Computed values

the GaInSb$_{2}$(010) surface (Pmc2$_{1}$) (7.7 Å thick layer) was studied in rev-vdW-DF2, where its ionization potential equals 4.59 eV.
Within N12, the AlZnAsS(11$\bar{2}$0) surface (R3m) (9.8 Å thick layer) is found to have an electron affinity of 3.58 eV.
Within PBEsol, MoWRu5Cu (Amm2) is found to have a density of states within about 0.4 eV of the Fermi level of 0.775 states/eV per atom and an energy of mixing from W2Ru5Cu and Mo2Ru5Cu in the Amm2 structure of 0.111 meV/atom.
Within WC, substitutional P on the Al site in rhombohedral lanthanum aluminate (R$\bar{3}$c) (7.14% P doping) is found to have a computed widest gap near the Fermi level of 3.598 eV and a computed gap between filled and empty levels of 0.000 eV. Experimentally, undoped LaAlO3 (perovskite, R-3c) has a band gap of 5.6 eV.
Within optPBE-vdW, CrLaCl$_{6}$ (Fm$\bar{3}$m) is found to have a magnetic moment of 0.38 μB/atom.
Within BEEF-vdW, Y2Ir4RhB4 (Fmmm) is found to have a density of states within about 0.4 eV of the Fermi level of 0.281 states/eV per atom.
Within HSE12, a sheet of PdGeSe4 is found to have a computed widest gap near the Fermi level of 1.259 eV and a computed gap between filled and empty levels of 1.259 eV.
Cu$_{4}$FeSe$_{4}$ (I$\bar{4}$2m) was studied in MACE-MPA-0 (machine-learned potential), where its shear modulus (Hill average) equals 26.07 GPa, its Young's modulus (Hill average) equals 67.27 GPa, its elastic constant C11 equals 74.08 GPa, its elastic constant C12 equals 41.06 GPa, its elastic constant C13 equals 42.88 GPa and its elastic constant C33 equals 79.27 GPa.